Calculated properties

| crystal | space group | system | method | remark | result |
|---|---|---|---|---|---|
| Pr3Al4Si6 | P-3m1 | (0001) surface | r2SCAN | - | surface energy σ 0.9 J/m2 |
| Ruddlesden-Popper Ba₂ZrO₄ | - | - | HSE06 | - | computed smallest direct gap 4.79 eV; computed energy gap including spin-orbit interaction 4.61 eV |
| O4 Pt1 S1 | C2/c | - | r2SCAN | - | magnetic moment 0.0 μ_B/atom |
| Ba2 S8 Zr3 | C2/m | (311̄) face | r2SCAN | - | surface energy σ 0.4 J/m2 |
| Be1 Na1 Sb1 | P6₃/mmc | - | HSE06 | - | computed energy band gap 1.5 eV |
| La4Zn3O9 | P21/c | - | r2SCAN | - | bulk modulus K 108 GPa |
| Al1 Nb1 O12 Sr4 Ti2 | I4/mmm | - | r2SCAN+rVV10 | - | formation enthalpy -3.4 eV atom⁻¹ |
| Al1 As1 Ga2 Te3 | Cm | - | r2SCAN+rVV10 | no self-trapped carrier was found | self-trapping energy E_ST of a hole 0.00 eV |
| Co1 Cr1 Pt2 | P4/mmm | (212) face | r2SCAN | - | surface energy σ 2.1 J/m2 |
| Se36 V1 W17 | P6̄m2 | - | HSE06+D3 | - | volume per atom 19 Å³ per atom |
| Ba1 La2 S5 Zn1 | I4/mcm | neutral V_{S} defect, under sulfur-rich conditions | r2SCAN | - | formation energy E_f 3.5 eV |
| Ir1 O6 Y3 | R3̄ | - | r2SCAN | - | formation enthalpy -3.0 eV atom⁻¹ |
| Pd2 Rh3 | R3̄m | - | r2SCAN+rVV10 | - | formation enthalpy 0.0 eV atom⁻¹ |
| As1 Bi5 Ca8 | I4̄ | - | r2SCAN+rVV10 | - | formation enthalpy -1.1 eV atom⁻¹ |
| Fe1 Nb1 O4 | C2/m | - | HSE06 (on a learned potential's structures, which DFT didn't relax again where its forces were small, with any size correction from that potential's own relaxations, and in HSE06's lattice) | here with no correction for the supercell's size | O vacancy migration barrier along the lowest-energy path (HSE06) 0.61 eV |
| C16 Sr1 Ta8 Ti7 | P1̄ | - | r2SCAN | - | magnetic moment 0.0 μ_B/atom |